| formula | symmetry | system | method | remark | specific surface energy [J m⁻²] |
|---|---|---|---|---|---|
| Ni3TiZn2 | P4/mmm | (110) slab, film 5.8 angstroms in thickness | GAM | doubtful: it includes the strain energy of another functional's geometry | 1.8 |
| Fe3Sc2Si | P6_3/mmc | (10-10) slab, film 12.7 angstroms in thickness | HSE06 | doubtful: it includes the strain energy of another functional's geometry | 1.7 |
| Ca2S6SnZr | P2_1/c | (010) slab, film 14.0 angstroms in thickness | PET-OMAD-S (machine-learned potential) | - | 0.6 |
| CdRaSb2Sr | Cmc2_1 | (110) slab, film 9.4 angstroms in thickness | GGA-PBEsol | - | 0.7 |
| Ni3Rh | Pm-3m | (111) slab, film 4.1 angstroms in thickness | SevenNet-0 (machine-learned potential) | - | 1.7 |
| Ba2InO4 | I4/mmm | (001) slab, film 13.1 angstroms in thickness | SevenNet-l3i5 (machine-learned potential) | - | 0.4 |
| InPtRhSc | I-4m2 | (100) slab, film 10.7 angstroms in thickness | HSE06 | doubtful: it includes the strain energy of another functional's geometry | 1.6 |
| AlLa2Si | P2_1/m | (100) slab, film 11.7 angstroms in thickness | GGA-PBEsol | - | 1.1 |
| CaF6Tc | Fm-3m | (110) slab, film 8.8 angstroms in thickness | mBEEF | doubtful: it includes the strain energy of another functional's geometry | 0.5 |
| Mo3Nb2W6 | C2/m | (110) slab, film 4.4 angstroms in thickness | PET-OMAD-S (machine-learned potential) | - | 3.2 |
| CrNbTe5 | P2_1/m | (010) slab, film 7.6 angstroms in thickness | r²SCAN | - | 0.6 |
| CGeSi | I4_1md | (110) slab, film 3.6 angstroms in thickness | PET-MAD-S 1.6 (machine-learned potential) | - | 1.3 |
| CuGeSr | P-6m2 | (11-20) slab, film 6.2 angstroms in thickness | PET-MAD-S 1.6 (machine-learned potential) | - | 1.0 |
| As3B2In2P | Cm | (010) slab, film 9.3 angstroms in thickness | GGA-PBEsol | - | 0.3 |
| Ge9C | R3m | (11-20) surface, 7.8 Å film | GGA-PBEsol | - | 0.9 |
| AgBaNaSe4Sn | I-4 | (100) slab, film 14.8 angstroms in thickness | PBEsol+D3(BJ)+SOC | - | 0.5 |